r2SCAN+rVV10 predicts that a 5-atom Ni cluster on monolayer 1T-HfS2 (unreacted with the surface) (remark: this method missed its lab check; rests on an intact structure that is metastable against reacting with the surface) has an energy of the heaped or upright form less the flat-lying form of 1.81 eV.

r2SCAN+rVV10 gives Al 5-mer on Si(111) with a complete CH<sub>3</sub> termination of one CH<sub>3</sub> on every top Si atom (non-reacted adsorption configuration) (remark: this method missed its lab check; may include a change of the surface itself) an energy of the heaped or upright form less the flat-lying form of 0.03 eV.

RPBE predicts that a 6-atom Au cluster on bare tetragonal W2N(001), of the β-Mo2N type (unreacted with the surface) (remark: the same calculation in r2SCAN+rVV10 missed its lab check; the surface is metastable, as it has a lower form; the flat form isn't level) has an energy of the heaped or upright form less the flat-lying form of 1.22 eV.

RPBE gives Ir ad-cluster of 4 atoms on Ag(111) (non-reacted adsorption configuration) (remark: the same calculation in r2SCAN+rVV10 missed its lab check) an energy of the heaped or upright form less the flat-lying form of 1.14 eV.

PBEsol predicts that a 4-atom Rh cluster on monolayer MoSe2 (unreacted with the surface) (remark: the same calculation in r2SCAN+rVV10 missed its lab check; the flat form isn't level) has an energy of the heaped or upright form less the flat-lying form of -0.69 eV.

PBEsol gives Mo ad-cluster of 4 atoms on Cu(100) (non-reacted adsorption configuration) (remark: the same calculation in r2SCAN+rVV10 missed its lab check) an energy of the heaped or upright form less the flat-lying form of 1.84 eV.

PBEsol gives Al_3 cluster on the clean α-Al<sub>2</sub>O<sub>3</sub>(0001) surface (non-reacted adsorption configuration) (remark: the same calculation in r2SCAN+rVV10 missed its lab check; the flat form isn't level) an energy of the heaped or upright form less the flat-lying form of -0.55 eV.

rev-vdW-DF2 gives a 5-atom iridium cluster on the α-cristobalite SiO<sub>2</sub>(101) surface functionalized with 4.9 NH<sub>2</sub> groups per nm² (non-reacted adsorption configuration) (remark: the same calculation in r2SCAN+rVV10 missed its lab check; may include a change of the surface itself; rests on an intact structure that is metastable against reacting with the surface; the surface is metastable, as it has a lower form) an energy of the heaped or upright form less the flat-lying form of -0.25 eV.

rev-vdW-DF2 predicts that platinum cluster (n = 2) on a monolayer WS<sub>2</sub> support (non-reacted adsorption configuration) (remark: the same calculation in r2SCAN+rVV10 missed its lab check) has an energy of the heaped or upright form less the flat-lying form of 0.52 eV.

r2SCAN+rVV10 predicts that a 4-atom Sn cluster on Mo(110) (unreacted with the surface) (remark: this method missed its lab check) has an energy of the heaped or upright form less the flat-lying form of 1.51 eV.

PBEsol gives a cluster of 3 Au atoms on the bare TiN(100) surface (non-reacted adsorption configuration) (remark: the same calculation in r2SCAN+rVV10 missed its lab check) an energy of the heaped or upright form less the flat-lying form of 0.48 eV.

HSE06+D3(BJ)//r2SCAN+rVV10 gives a 2-atom ruthenium cluster supported on monolayer PtSe<sub>2</sub> in the 1T phase (non-reacted adsorption configuration) (remark: the same calculation in r2SCAN+rVV10 missed its lab check; rests on an intact structure that is metastable against reacting with the surface; its magnetic state differs between methods) an energy of the heaped or upright form less the flat-lying form of 0.80 eV.